Calculated properties

- Al₅P₂AsSb₂ (100) surface in Imm2, 6.1 Å slab: DFT (PBEsol) (remark: doubtful) work function 5.15 eV
- MgHf₄In₅ (101) surface in P4/mmm, 6.1 Å slab: hybrid DFT (HSE06) work function 3.67 eV
- SrCuNiP₂ (100) surface in I-4m2, 10.0 Å slab: HSEsol (remark: doubtful) work function 3.51 eV
- V₄Cr₂Mn₃ (10-11) surface in P-3m1, 12.6 Å slab: WC work function 3.45 eV
- TaNb₄Si₃ (100) surface in I4/mcm, 10.0 Å slab: DFT (r2SCAN) work function 4.28 eV
- TaCo₂NiSi₅, (11-20)-cut slab, approximately 8 Å thick, indexed in the unit cell of the ordered structure: hybrid DFT (HSE06) (remark: doubtful: this k-mesh is coarse for a metal) work function 4.82 eV
- MgCo₄Sn₆ (001) surface in I-42m, 9.3 Å slab: DFT (PBEsol) (remark: doubtful: the k-mesh, or the interpolation on it, may be too coarse) work function 4.65 eV
- V5CoPt4 in P4/mmm, (110) surface, 3.8 Å film: r2SCAN+rVV10 work function 4.73 eV
- Nb₇Mo (100) surface in I4/mmm, 6.9 Å slab: hybrid DFT (HSE06) work function 4.72 eV
- Sc₄AuSe₃ (110) surface in P2/c, 9.8 Å slab: optB88-vdW work function 3.00 eV
- LaPtRhGe₂ (100) surface in P4/nmm, 8.5 Å slab: DFT (r2SCAN) work function 4.05 eV
- Pd7SnP2 in Fmmm, (110) surface, 7.9 Å film: r2SCAN+D3(BJ) work function 4.66 eV
- L12 TiIr₃ (111) surface in Pm-3m, 8.9 Å slab: r2SCAN+rVV10 work function 5.13 eV
- Ni2AuGa, (100) film, about 9 Å thick (on the ordered crystal's own axes), with Co for the outermost Ni: hybrid DFT (HSE06) (remark: doubtful) work function 4.00 eV
- NbPd₂ (010) surface in Immm, 9.8 Å slab: BLYP work function 3.83 eV
- ScZr₂Co (100) surface in Pnma, 9.2 Å slab: hybrid DFT (HSE06) work function 3.46 eV
- Cu2Ge in P4/nmm, (100) surface, 9.2 Å film: r2SCAN+SOC work function 4.72 eV
- Ta₈Sn (100) surface in I4/mmm, 4.9 Å slab: hybrid DFT (HSE06) (remark: doubtful) work function 3.58 eV
- HfGeTe (100) surface in P4/nmm, 3.8 Å slab: DFT (PBEsol) (remark: doubtful) work function 4.39 eV
- Nb₃VGa₂C₂ (11-20) surface in P3m1, 6.1 Å slab: r2SCAN+D3(BJ) work function 3.57 eV
- VNi₃ (100) surface in Pmmn, 6.1 Å slab: DFT-LDA work function 5.08 eV
- Y2NBi in P4/nmm, (100) surface, 6.8 Å film: DFT (r2SCAN) work function 3.26 eV
- Zr₄C₂SbS (11-20) surface in P-6m2, 5.1 Å slab: DFT (PBEsol) work function 3.69 eV
- Ba2IrNiZn6 in R-3m, (11-20) surface, 9.9 Å film: hybrid DFT (HSE06) work function 3.19 eV
- MgB in R-3m, (11-20) surface, 9.4 Å film: HISS work function 4.02 eV
- ScNi₄As₂ (001) surface in P4₂/mnm, 3.7 Å slab: DFT (r2SCAN) work function 4.65 eV
- Y3CuGa2Al3 in P-62m, (10-10) surface, 6.0 Å film: HSEsol work function 3.42 eV
- Pt₇AlGe₂ (100) surface in I4/mmm, 7.9 Å slab: DFT (PBEsol) work function 5.14 eV
- Sc₄FeGa, (010)-cut slab, approximately 12 Å thick, indexed in the unit cell of the ordered structure: DFT (PBEsol) work function 3.39 eV
- Hf₆GaBi₂ (10-10) surface in P-62m, 13.1 Å slab: TASK work function 3.40 eV
- PdAuIn (11-20) surface in R-3m, 6.6 Å slab: rev-vdW-DF2 work function 4.74 eV
- PtAu₂ (10-11) surface in P-3m1, 11.6 Å slab: DFT (PBEsol) work function 5.40 eV